{"compound": "Ca3YAl8", "space_group": "P3m1", "system": "neutral B interstitial, 36-atom cell", "method": "HISS", "electronic density of states near the Fermi level (within about 0.4 eV) [states/eV per atom]": 0.377}